formula; space group; theory; work function [eV]
NbW9(001) slab; P2/m; r²SCAN; 3.94